When a free-standing (100) slab of monoclinic (P21/c) ZrO2 with 6 cation layers (relaxed in-plane lattice parameters, as-cut surface areas, clean surfaces) is calculated with r2SCAN+rVV10 (remark: not checked against measurements), the ⟨d_bond⟩ in cation layer 1 from the surface (both faces averaged) is 2.086 Å, the ⟨d_bond⟩ in cation layer 2 from the surface (both faces averaged) is 2.138 Å and the ⟨d_bond⟩ in cation layer 3 from the surface (both faces averaged) is 2.143 Å.
We ran r2SCAN+rVV10 on a vacuum-separated HfO2 (100) slab containing 6 cation planes and constructed from the antipolar orthorhombic structure (space group Pbca) (Miller indices referred to a 10.0 × 5.2 × 5.0 Å cell, under +1.5% biaxial strain, clean surfaces) (remark: not checked against measurements; it may have no barrier to the lower form; only metastable) and found that its ⟨d_bond⟩ in cation layer 1 from the surface (both faces averaged) is 2.075 Å, its ⟨d_bond⟩ in cation layer 2 from the surface (both faces averaged) is 2.140 Å and its ⟨d_bond⟩ in cation layer 3 from the surface (both faces averaged) is 2.146 Å.
We ran r2SCAN+rVV10 on a free-standing (111) slab of monoclinic (P21/c) Hf0.5Zr0.5O2 with 5 cation layers (ordering: alternating Hf/Zr planes, biaxial strain: +1.5%, adsorbates: none) (remark: not checked against measurements) and found that its ⟨d_bond⟩ in cation layer 1 from the surface (both faces averaged) is 2.111 Å, its ⟨d_bond⟩ in cation layer 2 from the surface (both faces averaged) is 2.139 Å and its ⟨d_bond⟩ in cation layer 3 from the surface (both faces averaged) is 2.140 Å.